DFT results

At the DFT-r2SCAN level, monoclinic magnesium pyrovanadate [C2/m, no. 12] shows an elastic constant (C44) of 60.7 GPa, an elastic constant (C55) of 52.1 GPa, an elastic constant (C66) of 45.2 GPa, an elastic constant (C15) of 15.6 GPa, an elastic constant (C25) of 12.9 GPa and an elastic constant (C35) of -0.5 GPa.

At the r2SCAN+U level, triclinic AlTiW<sub>2</sub>O<sub>8</sub> [P-1, no. 2] shows an elastic constant (C44) of 130 GPa, an elastic constant (C55) of 132 GPa, an elastic constant (C66) of 73.5 GPa, an elastic constant (C14) of -3.5 GPa, an elastic constant (C15) of 27.6 GPa and an elastic constant (C16) of -14.7 GPa.

At the DFT-r2SCAN level, LaY4Al2 [R-3m] shows an elastic constant (C11) of 90.4 GPa, an elastic constant (C12) of 36.6 GPa, an elastic constant (C13) of 18.7 GPa, an elastic constant (C33) of 111 GPa, an elastic constant (C44) of 29.6 GPa and an elastic constant (C14) of 14.0 GPa.

According to r2SCAN+rVV10, monoclinic V<sub>2</sub>Se<sub>9</sub> [C2/c, no. 15] has an elastic constant (C44) of 2.4 GPa, an elastic constant (C55) of 19.0 GPa, an elastic constant (C66) of 7.6 GPa, an elastic constant (C15) of 9.5 GPa, an elastic constant (C25) of 3.4 GPa and an elastic constant (C35) of 10.4 GPa.

At the r2SCAN+rVV10 level, LiI [P63/mmc] shows an elastic constant (C11) of 43.8 GPa, an elastic constant (C12) of 16.7 GPa, an elastic constant (C13) of 9.9 GPa, an elastic constant (C33) of 46.3 GPa and an elastic constant (C44) of 11.1 GPa.

According to r2SCAN+rVV10, monoclinic C<sub>8</sub>H<sub>10</sub>N<sub>2</sub>O<sub>3</sub> [Cc, no. 9] has an elastic constant (C11) of 32.4 GPa, an elastic constant (C12) of 6.7 GPa, an elastic constant (C13) of 9.9 GPa, an elastic constant (C22) of 14.4 GPa, an elastic constant (C23) of 11.2 GPa and an elastic constant (C33) of 14.1 GPa.

At the DFT-r2SCAN level, Hf3Ni2Pt2As4 [Pm] shows an elastic constant (C11) of 197 GPa, an elastic constant (C12) of 84.6 GPa, an elastic constant (C13) of 92.9 GPa, an elastic constant (C22) of 197 GPa, an elastic constant (C23) of 104 GPa and an elastic constant (C33) of 246 GPa.

According to DFT-r2SCAN, Na2Tm2B2TeO10 [P21/c] has an elastic constant (C46) of 3.2 GPa.

According to DFT-r2SCAN, hexagonal Mn<sub>2</sub>Sn [P6<sub>3</sub>/mmc, no. 194] has an elastic constant (C11) of 127 GPa, an elastic constant (C12) of 73.9 GPa, an elastic constant (C13) of 18.4 GPa, an elastic constant (C33) of 148 GPa and an elastic constant (C44) of 21.1 GPa.

According to r2SCAN+rVV10, orthorhombic Sr<sub>2</sub>CaSe<sub>3</sub> [Immm, no. 71] has an elastic constant (C11) of 89.9 GPa, an elastic constant (C12) of 16.1 GPa, an elastic constant (C13) of 40.2 GPa, an elastic constant (C22) of 113 GPa, an elastic constant (C23) of 16.1 GPa and an elastic constant (C33) of 90.4 GPa.

At the r2SCAN+rVV10 level, Cr2ZrTe4 [C2/m] shows an elastic constant (C44) of 30.8 GPa, an elastic constant (C55) of 32.5 GPa, an elastic constant (C66) of 39.7 GPa, an elastic constant (C15) of -4.2 GPa, an elastic constant (C25) of 4.1 GPa and an elastic constant (C35) of 11.8 GPa.

At the DFT-r2SCAN level, triclinic Ba<sub>3</sub>SrSb<sub>2</sub>O<sub>9</sub> [P-1, no. 2] shows an elastic constant (C24) of 7.3 GPa, an elastic constant (C25) of 3.0 GPa, an elastic constant (C26) of -1.2 GPa, an elastic constant (C34) of -1.0 GPa, an elastic constant (C35) of -7.2 GPa and an elastic constant (C36) of 1.8 GPa.

According to DFT-r2SCAN, orthorhombic Sc<sub>3</sub>Mg<sub>2</sub>Co [Cmmm, no. 65] has an elastic constant (C11) of 104 GPa, an elastic constant (C12) of 29.6 GPa, an elastic constant (C13) of 29.9 GPa, an elastic constant (C22) of 81.5 GPa, an elastic constant (C23) of 37.2 GPa and an elastic constant (C33) of 76.1 GPa.

At the r2SCAN+rVV10 level, Sr4Bi2O [P21/m] shows an elastic constant (C44) of 20.5 GPa, an elastic constant (C55) of 21.9 GPa, an elastic constant (C66) of 13.5 GPa, an elastic constant (C15) of -17.9 GPa, an elastic constant (C25) of 0.5 GPa and an elastic constant (C35) of 1.9 GPa.

At the DFT-r2SCAN level, monoclinic Ba<sub>2</sub>Pd<sub>6</sub>ZnGe [C2/m, no. 12] shows an elastic constant (C11) of 117 GPa, an elastic constant (C12) of 61.1 GPa, an elastic constant (C13) of 58.6 GPa, an elastic constant (C22) of 115 GPa, an elastic constant (C23) of 60.0 GPa and an elastic constant (C33) of 109 GPa.

According to DFT-r2SCAN, hexagonal Mo<sub>2</sub>Ni<sub>3</sub>P [P6<sub>3</sub>/mmc, no. 194] has an elastic constant (C11) of 456 GPa, an elastic constant (C12) of 169 GPa, an elastic constant (C13) of 171 GPa, an elastic constant (C33) of 518 GPa and an elastic constant (C44) of 126 GPa.

According to DFT-r2SCAN, tetragonal TiCr<sub>2</sub>B<sub>2</sub> [I4/mmm, no. 139] (remark: elastically unstable) has an elastic constant (C11) of 299 GPa, an elastic constant (C12) of 330 GPa, an elastic constant (C13) of 127 GPa, an elastic constant (C33) of 574 GPa, an elastic constant (C44) of 188 GPa and an elastic constant (C66) of 212 GPa.

According to r2SCAN+rVV10, triclinic Rh(O<sub>2</sub>)F<sub>4</sub> [P-1, no. 2] has an elastic constant (C44) of 3.7 GPa, an elastic constant (C55) of 7.3 GPa, an elastic constant (C66) of 14.9 GPa, an elastic constant (C14) of -0.8 GPa, an elastic constant (C15) of 1.1 GPa and an elastic constant (C16) of 0.4 GPa.

At the DFT-r2SCAN level, orthorhombic PdAu<sub>2</sub>Zn<sub>4</sub> [Cmmm, no. 65] shows an elastic constant (C11) of 136 GPa, an elastic constant (C12) of 116 GPa, an elastic constant (C13) of 108 GPa, an elastic constant (C22) of 190 GPa, an elastic constant (C23) of 78.1 GPa and an elastic constant (C33) of 161 GPa.

According to DFT-r2SCAN, rhombohedral Ag<sub>3</sub>Bi<sub>3</sub>TiS<sub>8</sub> [R-3m, no. 166] has an elastic constant (C11) of 114 GPa, an elastic constant (C12) of 43.8 GPa, an elastic constant (C13) of 42.9 GPa, an elastic constant (C33) of 72.2 GPa, an elastic constant (C44) of 10.6 GPa and an elastic constant (C14) of -2.7 GPa.

According to DFT-r2SCAN, Ba2In2Sn3 [C2/m] has an elastic constant (C44) of 18.2 GPa, an elastic constant (C55) of 16.1 GPa, an elastic constant (C66) of 30.0 GPa, an elastic constant (C15) of -4.3 GPa, an elastic constant (C25) of -2.8 GPa and an elastic constant (C35) of -2.0 GPa.

At the DFT-r2SCAN level, monoclinic Pd<sub>6</sub>AuSn [C2/m, no. 12] shows an elastic constant (C44) of 51.2 GPa, an elastic constant (C55) of 36.3 GPa, an elastic constant (C66) of 64.4 GPa, an elastic constant (C15) of -30.2 GPa, an elastic constant (C25) of 9.8 GPa and an elastic constant (C35) of 27.5 GPa.

According to r2SCAN+rVV10, orthorhombic K<sub>3</sub>CrS<sub>4</sub> [Fmm2, no. 42] (remark: elastically unstable) has an elastic constant (C44) of -1.6 GPa, an elastic constant (C55) of 12.6 GPa and an elastic constant (C66) of 17.0 GPa.

At the DFT-r2SCAN level, orthorhombic YSc<sub>3</sub>Se<sub>4</sub> [Cmmm, no. 65] shows an elastic constant (C11) of 141 GPa, an elastic constant (C12) of 26.2 GPa, an elastic constant (C13) of 92.0 GPa, an elastic constant (C22) of 209 GPa, an elastic constant (C23) of 26.4 GPa and an elastic constant (C33) of 140 GPa.